tetragonal Ta<sub>2</sub>TiNi [P4mm] by MACE-MPA-0 (machine-learned potential) -> C<sub>11</sub> 193.7 GPa, C<sub>12</sub> 117.0 GPa, C<sub>13</sub> 152.7 GPa, C<sub>33</sub> 160.4 GPa, C<sub>44</sub> 15.82 GPa
Zr3CoZn2 [P4/mmm] by PET-OMat-S (machine-learned potential) (remark: not the ground state) -> C<sub>11</sub> 149.4 GPa, C<sub>12</sub> 89.10 GPa, C<sub>13</sub> 95.71 GPa, C<sub>33</sub> 134.2 GPa, C<sub>44</sub> -5.29 GPa
tetragonal Zr<sub>2</sub>CuAl<sub>2</sub> [P4/mbm] by EAM (force field) (remark: doubtful: the cell is unstable against strain in DFT) -> C<sub>11</sub> 56.18 GPa, C<sub>12</sub> 179.9 GPa, C<sub>13</sub> 82.96 GPa, C<sub>33</sub> 126.5 GPa, C<sub>44</sub> 26.72 GPa
tetragonal NaScW<sub>2</sub>O<sub>8</sub> [I-4] by GGA-PBEsol (remark: doubtful: the cell is unstable against strain in DFT) -> C<sub>11</sub> 167.2 GPa, C<sub>12</sub> 78.17 GPa, C<sub>13</sub> 59.15 GPa, C<sub>33</sub> 136.6 GPa, C<sub>44</sub> 19.18 GPa
Rb2InBr5 [P4/mmm] by PBEsol+D3(BJ) -> C<sub>11</sub> 34.47 GPa, C<sub>12</sub> 3.40 GPa, C<sub>13</sub> 5.00 GPa, C<sub>33</sub> 50.75 GPa, C<sub>44</sub> -0.04 GPa, ω<sub>max</sub>(Γ) of the simulation cell 206.8 cm-1
tetragonal NbMo<sub>2</sub>Pt [P4/mmm] by PET-MAD-S 1.6 (machine-learned potential) -> C<sub>11</sub> 211.1 GPa, C<sub>12</sub> 260.1 GPa, C<sub>13</sub> 157.2 GPa, C<sub>33</sub> 273.8 GPa, C<sub>44</sub> 65.50 GPa
tetragonal EuY<sub>2</sub>O<sub>4</sub>I [P4/mmm] by MACE-MPA-0 (machine-learned potential) -> C<sub>11</sub> 173.1 GPa, C<sub>12</sub> 59.01 GPa, C<sub>13</sub> 24.07 GPa, C<sub>33</sub> 95.26 GPa, C<sub>44</sub> -9.47 GPa
tetragonal AgZnGaAl<sub>2</sub> [I4mm] by PET-OMAD-S (machine-learned potential) -> C<sub>11</sub> 89.68 GPa, C<sub>12</sub> 55.02 GPa, C<sub>13</sub> 26.36 GPa, C<sub>33</sub> 100.8 GPa, C<sub>44</sub> -31.01 GPa